Calculated properties

Crystal	Space group	System	Functional	Result
Mg₂Au₄AgAl(11-20) slab	R-3m	film thickness 9.1 Å	r²SCAN	density of states within about 0.2 eV of the Fermi energy 0.314 states/eV per atom
NbPtPd₄	Cmmm	neutral platinum-site vacancy, 36-atom simulation cell, with respect to the elemental phases	PET-MAD-S 1.6 (machine-learned potential)	E_f 2.08 eV
RbHS	R3m	neutral Rb interstitial, 36-atom cell	r²SCAN	maximum local spin moment 0.099 μ_B
Sr₂Sc₂O₅(010) slab	C2/m	film thickness 8.2 Å	HSE	calculated energy gap 4.08 eV